solid Zr2(C6H18N4Si)2(NMe2)4 (C6H18N4Si has SMILES CN(C)[Si]([N-2])(N(C)C)N(C)C) (molecular solid, space group: C2/c, formula units per primitive cell: 2) was studied in rev-vdW-DF2, where its mean Zr-N bond length equals 2.195 angstrom, its mean bridged Zr-Zr distance equals 3.197 Å, its closest approach of hydrogen atoms in different molecules equals 2.20 angstrom, its closest approach of carbon and hydrogen atoms in different molecules equals 2.79 angstrom and its closest approach of nitrogen and hydrogen atoms in different molecules equals 2.84 angstrom.